DFT results

Q: What does transition-state theory on r2SCAN+rVV10 give for tricarbonyl(2,3-dimethylbutadiene)ruthenium adsorbed on a full inhibitor layer of butylphosphonic acid (bound by BuPO3H2 + OH* → PC4H10O3* + H2O; 3.4 per nm²), less one molecule per cell, on amorphous SiO2 with 4.1 OH per 100 Å² of surface (in-plane cell area 1.45 nm²) (remark: not checked against measurements; one patch of a glass that a learned potential made; the slab has a lower form; with estimated vibrations)?
A: The Arrhenius activation energy for molecular desorption (250 °C) is 0.71 eV, the log10 of the attempt frequency for molecular desorption in s⁻¹ at 250 °C is 18.4, the log10 of the rate constant for non-dissociative desorption in s⁻¹ at 150 °C is 10.0, the log10 of the rate constant for non-dissociative desorption in s⁻¹ at 250 °C is 11.6 and the log10 of the rate constant for non-dissociative desorption in s⁻¹ at 350 °C is 12.7.